Calculated properties

r2SCAN+U gives infinite-layer SrFeO2 [#123] an incompressibility of 116 GPa.
DFT (r2SCAN) gives Ti2CoRu2IrAl2 [#160] a heat of formation of -0.91 eV atom⁻¹.
DFT (r2SCAN) gives ScZr3C4 [Pm-3m] a heat of formation of -0.85 eV atom⁻¹.
r2SCAN+rVV10 predicts that Sr7LaSi16 [#191] has a theoretical band gap Eg of 0.00 eV.
DFT (r2SCAN) predicts that Co3BeSi4 [R-3m] has an ω_log (r2SCAN) of 27.0 meV, a r2SCAN superconducting coherence length in the clean limit of 1288 nm and a λep⟨(ħω)²⟩ with the r²SCAN functional of 433 meV².
hybrid DFT (HSE06) predicts that MnGeO4 [#65] (temperature: 300) has a 4ph share of the total scattering rate of heat-carrying phonons at 300 K (HSE06 phonon BTE) of 3.6 % and a HSE06 BTE mean free path Λ50 at 50% thermal conductivity accumulation at 300 K of 79.2 nm.
DFT (r2SCAN) gives CaSiN2 [#19] a heat of formation of -1.43 eV atom⁻¹.
r2SCAN, for the best-conducting or the mean polarisation gives LiHf3N4 [#221] a threshold energy for interband transitions to give ε″ = 1 (most conductive or averaged polarisation) of 2.62 eV and a ħω_p of the lowest plasmon (most conductive polarisation or polarisation average) of 1.87 eV.
DFT (r2SCAN) gives Ta2IrAl3 [#194] an incompressibility of 202 GPa.
DFT (r2SCAN) predicts that Fe3Al4Si [#123] has a volume per atom of 11.9 Å³/atom.
DFT (r2SCAN) gives PtCu6 [#166] a theoretical density of 11.29 g/cm³, an E_compound − E_competing phases of 52 meV per atom, a cohesive energy of the solid of 4.20 eV atom⁻¹ and a total density of states (TDOS) at EF of 0.29 per eV per atom.
hybrid DFT (HSE06) gives BaLaY3Si3O13 [#2] a HSE06 lattice thermal conductivity in the a direction at 300 K from the phonon BTE of 1.61 W/m·K, a HSE06-BTE κl ∥ b at 300 K of 1.90 W/m·K, a HSE06 κph(300 K) along the crystallographic c axis from the Peierls–Boltzmann equation of 1.92 W/m·K, a HSE06 BTE mean free path Λ50 at 50% thermal conductivity accumulation at 300 K of 26.3 nm, an average lattice thermal conductivity without isotope scattering at 300 K from the Boltzmann transport equation using HSE06 of 1.85 W/m·K and a 4ph share of the total scattering rate of heat-carrying phonons at 300 K (HSE06 phonon BTE) of 9.1 %.
PBE0 predicts that HfO2 [#12] has an optical permittivity ε_opt of 3.56, a lowest zone-center optical phonon frequency of 78 cm⁻¹ and a highest zone-centre vibrational frequency including the LO shift of 974 cm⁻¹. In experiments on HfO2 (phase not stated), the electronic permittivity is 4 (refractive index squared).
DFT (r2SCAN) gives CoCuAl3 [#156] an elastic shear modulus of 93 GPa and a tensile modulus of 226 GPa.
DFT (r2SCAN) gives LiAlSi3 [#62] an incompressibility of 75 GPa.
r2SCAN+rVV10 predicts that Tl3PbZrTe4I [#14] has an incompressibility of 32 GPa.